Rb₃AgSe₄ (Immm) by r²SCAN+rVV10 => formation energy -0.82 eV per atom
Y2FeGa8 (P4/mmm) by r2SCAN meta-GGA => formation energy -0.43 eV per atom
CaAg₁₀In₂ (Fmmm) by r2SCAN meta-GGA => formation energy -0.06 eV per atom
Ni(NH3)4(SCN)2 (C2/m) by r²SCAN+rVV10 => formation energy -0.28 eV per atom
NaNiFeF₆ (P-31c) by r²SCAN+U => formation energy -2.62 eV per atom
CaNpVO₆ (C2/c) by r2SCAN meta-GGA => formation energy -3.06 eV per atom
La₂AgSi₃ (Fmmm) by r2SCAN meta-GGA => formation energy -0.74 eV per atom
Mn2RuPt9 (P4/mmm) by r2SCAN meta-GGA => formation energy -0.33 eV per atom
BaRhZn (P-6m2) by r2SCAN meta-GGA => formation energy -0.33 eV per atom
K2PbHgBr6 (R3) by r²SCAN+rVV10 => formation energy -1.24 eV per atom
Rb₂YBiO₄ (P2/m) by r2SCAN meta-GGA => formation energy -2.15 eV per atom
LaYMn₄Si₄ (P4/mmm) by r2SCAN meta-GGA => formation energy -0.63 eV per atom
Mn4Zn5Ga2 (P2/m) by r2SCAN meta-GGA => formation energy -0.09 eV per atom
V₃Fe₃C (Fd-3m) by r2SCAN meta-GGA => formation energy -0.21 eV per atom
Mg₅NiAu₄ (P4/mmm) by r2SCAN meta-GGA => formation energy -0.49 eV per atom
AgTa₄S₈ (Pm) by r²SCAN+rVV10 => formation energy -1.12 eV per atom
BaPtSn₂ (Cmcm) by r2SCAN meta-GGA => formation energy -0.82 eV per atom
MgMn₂Rh₃ (P4/mmm) by r2SCAN meta-GGA => formation energy -0.45 eV per atom
Au₆InGa₂ (C2/c) by r2SCAN meta-GGA => formation energy -0.14 eV per atom
RhRuNbO₆ (P-31c) by r2SCAN meta-GGA => formation energy -1.72 eV per atom
CoPtSb₆ (C2/m) by r²SCAN+rVV10 => formation energy -0.22 eV per atom
Ba₃Sr₃Ag₂Au (P-62m) by r2SCAN meta-GGA => formation energy -0.27 eV per atom
LaRu₂SiP (I4mm) by r2SCAN meta-GGA => formation energy -1.08 eV per atom
Ca₄AuBi₂ (R-3m) by r²SCAN+rVV10 => formation energy -0.89 eV per atom
LaYCrN4 (P21/m) by r2SCAN meta-GGA => formation energy -1.32 eV per atom
Zr₂Be₂Tl (Cmmm) by r2SCAN meta-GGA => formation energy -0.27 eV per atom
Nb₂PtSe₄S₂ (C2/m) by r²SCAN+rVV10 => formation energy -0.87 eV per atom
Ti₂CoGa₃ (P6₃/mmc) by r2SCAN meta-GGA => formation energy -0.45 eV per atom
La2Tc2Br (P63/mmc) by r²SCAN+rVV10 => formation energy -0.74 eV per atom
Cu3GaS4 (I-42m) by r2SCAN meta-GGA => formation energy -0.51 eV per atom
YCoAl (Pnma) by r2SCAN meta-GGA => formation energy -0.38 eV per atom
Ta₃Nb₁₃ (Amm2) by r2SCAN meta-GGA => formation energy 0.00 eV per atom